Calculated properties

Within HSE, a (001) surface slab of RbAgS3 (rubidium silver sulfide) (thickness t ≈ 10 Å (ordered-cell indices), Se substitution at the outermost S sites) is found to have an electron affinity of 2.9 eV.
Within r²SCAN, a neutral phosphorus antisite on the gold site in La2Pd3AuP4 (lanthanum palladium gold phosphide) (space group P-4m2) (pure-element reservoirs, 40-atom supercell) is found to have a formation energy of 1.0 eV.
Within HSE, the (311) surface of L12 NbRu3 (space group Pm-3m) (5.8 Å film) (remark: doubtful: it includes the strain energy of another functional's geometry) is found to have a surface energy of 3.0 J/m2.
the (001) intermetallic Au4Cu2Zn3 surface (space group C2/m) (5.9 Å slab) was studied in BEEF-vdW (remark: doubtful: the k-mesh, or the interpolation on it, may be too coarse), where its density of states within about 0.2 eV of the Fermi level equals 0.325 states/eV per atom.
Within GAM, a neutral platinum antisite on the titanium site (site 2 of 2) in ordered TiPtGe0.25Si0.75 (space group I-42m) (supercell of 24 atoms) is found to have a calculated gap between filled and empty levels of 0.000 eV.
Within HSE, a neutral native tellurium interstitial in MnTe2 (manganese telluride) (space group Cmcm) (supercell of 24 atoms) is found to have a density of states within about 0.4 eV of the Fermi level of 0.303 states/eV per atom, a spin polarisation near the Fermi level of 10.23 %, a net spin moment of the cell of 0.568 μB and a largest spin moment on one atom of 4.258 μB.
A neutral missing silver atom in intermetallic Mo3Ag (space group Cmmm) (36-atom supercell, Mo-rich conditions) was studied in r²SCAN, where its formation energy equals 2.2 eV.
The (010) surface of Ag2Au2AsF (space group Fdd2) (7.1 Å film) was studied in GGA-PBEsol, where its ionization potential equals 5.7 eV.
The (001) face of ZrNiSi (zirconium nickel silicide) (space group P4/nmm) (6.3 Å slab) was studied in r²SCAN, where its surface energy equals 1.8 J/m2.
Within rVV10, selenium-site bismuth (next to 3 Ta) in ZrTaSe4 (zirconium tantalum selenide) (space group P-3m1) (site fraction 1/16) is found to have a density of states within about 0.4 eV of the Fermi level of 0.404 states/eV per atom.
Within PET-MAD-S 1.6 (machine-learned potential), Cs2GeF2Br2Cl2 (space group Fmmm) is found to have a formation energy of -2.0 eV/atom.
Within HSE, mercury-site antimony (site 1 of 2) in AgHg2BSe4 (space group I-4) (site fraction 1/8) (remark: doubtful: it includes the strain energy of another functional's geometry) is found to have a substitution energy of 1.9 eV.
Hf5Se4 (hafnium selenide) (space group I4/m) was studied in PET-MAD-S 1.6 (machine-learned potential), where its volume equals 21 Å³/atom.
Antimony-site sulfur in ordered Sc2As0.5Sb0.5Bi (space group P2/m) (site fraction 1/4) was studied in BEEF-vdW, where its density of states within about 0.4 eV of the Fermi level equals 0.298 states/eV per atom.
Within GGA-PBEsol, the (10-10) CdCN2 surface (space group R-3m) (5.1 Å slab) is found to have a work function of 4.7 eV.
Mg substituting for Ca in BaCaAg2Zn2 (space group C2/m) (1 in 4) was studied in HSE12s, where its density of states within about 0.4 eV of the Fermi level equals 0.525 states/eV per atom.
A neutral Zr vacancy (14-fold site) in Zr6FeBi2 (space group P31m) (27-atom cell) was studied in HISS, where its density of states within about 0.4 eV of the Fermi level equals 0.555 states/eV per atom.
the (001) intermetallic V6Mo2Mn surface (space group C2/m) (6.3 Å slab) was studied in r²SCAN, where its work function equals 3.6 eV.
the (100) ordered SrSe0.8Te0.2 surface (space group I4/m) (9.9 Å slab) was studied in r²SCAN, where its ionization potential equals 4.6 eV.
Within r²SCAN+SOC, the (010) Y6GeTe3Se2 surface (space group C2/m) (6.2 Å slab) (remark: doubtful: it includes the strain energy of another functional's geometry) is found to have a surface energy of 0.8 J/m2.
intermetallic Sr6RhGa2 (space group P-62m) was studied in HSE (remark: doubtful: it includes the strain energy of another functional's geometry), where its formation energy equals -0.2 eV/atom.
Cs2BrClF12 (space group R-3) was studied in SevenNet-0 (machine-learned potential), where its elastic Debye temperature equals 164.5 K.
The (110) surface of ScMnRh2 (space group Fm-3m) (6.5 Å film) was studied in GGA-PBEsol, where its magnetic moment equals 1.1 μB/atom.
Within HISS, the (110) surface of V2MoRu3 (space group P4/mmm) (8.2 Å film) is found to have a calculated band gap of 0.0 eV.